At the r2SCAN level, grain-boundary Au in fcc Cu (Σ17 symmetric tilt, (410) plane, [001] axis) (most stable site, one solute atom per 0.79 nm²) shows a shortest Au-Cu distance from the solute of 2.64 Å, a Bader charge of the Au solute of -0.44 e and a Voronoi volume of the Au solute of 15.1 Å³.